Calculated properties

formula; space group; system; method; calculated band gap Eg [eV]
Y₂AlCo₃; R3̄m, rhombohedral; -; LDA; 0.00
MgHf2C; R-3m; (11-20) surface, 6.5 Å film; r2SCAN; 0.00
BaSrSi; Pnma; -; HSE06; 0.35
NbAuAl; P63/mmc; (11-20) surface, 8.8 Å film; HSE06; 0.00